Calculated properties

a HfSe2/CuBiP2Se6 heterostructure (monolayer on polar monolayer) (√3×√3 overlayer rotated by 30° on a 1×1 polar layer strained to match it, the polar layer's out-of-plane polarization pointing into HfSe2, which sits on the side holding the Cu) was studied in rev-vdW-DF2 (remark: not checked against measurements), where its electrostatic potential step ΔV (upper minus lower vacuum) equals 0.203 V.
Within HSE06-D3(BJ) on r2SCAN+rVV10 geometries, a ZrS2/CuBiP2S6 heterostructure (monolayer on polar monolayer) (cells: √3×√3 on 1×1, rotation: 30°, strained to fit: polar layer, its dipole: away from ZrS2, its contact side: without Cu) (remark: not checked against measurements) is found to have an electrostatic potential step ΔV (upper minus lower vacuum) of -0.311 V.